We ran DFT (r2SCAN) on the Zr-Co-Ir compound Zr2Co3Ir in No. 166 and found that its logarithmic volume derivative of the magnetic moment is 1.14 and its bulk modulus B is 168 GPa. When the Sc-Co-In compound Sc4Co3In in No. 123 is calculated with DFT (r2SCAN), the logarithmic volume derivative of the magnetic moment is 1.45 and the bulk modulus B is 90.4 GPa. We ran DFT (r2SCAN) on the Ti-Fe-Zn compound Ti4FeZn3 in No. 123 and found that its logarithmic volume derivative of the magnetic moment is 1.87 and its bulk modulus B is 121 GPa. When ZrFe2CP in No. 63 is calculated with DFT (r2SCAN), the logarithmic volume derivative of the magnetic moment is 2.82 and the bulk modulus B is 166 GPa. We ran DFT (r2SCAN) on ScFe2BC in Cmcm and found that its logarithmic volume derivative of the magnetic moment is 1.83 and its bulk modulus B is 183 GPa. When AlCrSnO6 in P42nm is calculated with r2SCAN+U, the logarithmic volume derivative of the magnetic moment is 3.13 and the bulk modulus B is 222 GPa. We ran DFT (r2SCAN) on samarium ruthenium germanide (Sm2RuGe2) in No. 12 (remark: 4f moments left out) and found that its logarithmic volume derivative of the magnetic moment is -1.90 and its bulk modulus B is 92.8 GPa. We ran DFT (r2SCAN) on TaVGaC in P63mc and found that its logarithmic volume derivative of the magnetic moment is 6.86 and its bulk modulus B is 195 GPa. When CuOF2 in No. 12 is calculated with r2SCAN+rVV10, the logarithmic volume derivative of the magnetic moment is 0.08 and the bulk modulus B is 19.7 GPa. We ran DFT (r2SCAN) on the Ba-La-Sn compound Ba2La3Sn4 in No. 14 and found that its logarithmic volume derivative of the magnetic moment is 0.90 and its bulk modulus B is 41.8 GPa. When the Ba-Cu-Al compound Ba2Cu2Al in No. 166 is calculated with r2SCAN+rVV10, the logarithmic volume derivative of the magnetic moment is -0.25 and the bulk modulus B is 21.2 GPa. We ran DFT (r2SCAN) on the Ni-Pd compound NiPd3 in No. 123 and found that its logarithmic volume derivative of the magnetic moment is 0.27 and its bulk modulus B is 186 GPa. When Mn6SiB2 in No. 71 is calculated with DFT (r2SCAN), the logarithmic volume derivative of the magnetic moment is 1.50 and the bulk modulus B is 147 GPa. We ran r2SCAN+rVV10 on lanthanum nickel antimonide (La2NiSb) in No. 62 and found that its logarithmic volume derivative of the magnetic moment is 2.14 and its bulk modulus B is 57.4 GPa. When VSeS in No. 166 is calculated with r2SCAN+rVV10, the logarithmic volume derivative of the magnetic moment is 0.53 and the bulk modulus B is 33.8 GPa. We ran DFT (r2SCAN) on molybdenum iron boride (Mo4FeB3) in No. 140 and found that its logarithmic volume derivative of the magnetic moment is 1.46 and its bulk modulus B is 296 GPa. We ran DFT (r2SCAN) on the Ba-In compound Ba5In2 in No. 72 and found that its logarithmic volume derivative of the magnetic moment is 5.20 and its bulk modulus B is 15.7 GPa. When the Mo-Fe-Ni compound MoFe4Ni in No. 216 is calculated with DFT (r2SCAN), the logarithmic volume derivative of the magnetic moment is 2.31 and the bulk modulus B is 135 GPa. We ran DFT (r2SCAN) on CoAu2Zn5 in I4/mmm and found that its logarithmic volume derivative of the magnetic moment is 0.70 and its bulk modulus B is 124 GPa. When antiperovskite Ti3TlC is calculated with DFT (r2SCAN), the logarithmic volume derivative of the magnetic moment is 3.31 and the bulk modulus B is 154 GPa. When the Co-Ga compound Co5Ga in No. 12 is calculated with DFT (r2SCAN), the logarithmic volume derivative of the magnetic moment is 0.47 and the bulk modulus B is 188 GPa. We ran DFT (r2SCAN) on the Co-Al compound Co3Al in No. 225 and found that its logarithmic volume derivative of the magnetic moment is 0.62 and its bulk modulus B is 186 GPa. When the Fe-Pd-Cu compound FePdCu in No. 12 is calculated with DFT (r2SCAN), the logarithmic volume derivative of the magnetic moment is 0.36 and the bulk modulus B is 171 GPa. When GdMgNi4 in F-43m is calculated with DFT (r2SCAN), the logarithmic volume derivative of the magnetic moment is 0.38 and the bulk modulus B is 131 GPa.